First-principles data

We ran r2SCAN+rVV10 on a surface O atom (bonded to Ti, and to Ti of the adsorbate; accepting an H bond from O; level with the adsorbate-free surface's top heavy atom) beside the adsorbed product of the step O-H* + Ti(NMe2)4 → O-Ti(NMe2)3* + HNMe2 on hydroxylated anatase TiO2(001), with 4.7 terminal OH per nm² (coverage 0.78 per nm²) (remark: the real surface's full reconstruction is left out; the product may have lower forms) and found that its d_O-Ti is 1.78 Å, its O(surface)-Ti(adsorbate) bond distance is 1.96 Å and its r(H···A) as hydrogen-bond acceptor from O–H is 1.57 Å.